Simulation summary

(100)-oriented ordered Zr0.5Ti0.5O2 surface in Pmma, 3.9 Å thick film / HSE06 hybrid DFT / valence band maximum below the vacuum level 8.15 eV
(10-10)-oriented wurtzite indium mononitride surface in P63mc, 9.2 Å thick film / DFT (PBE) / valence band maximum below the vacuum level 5.13 eV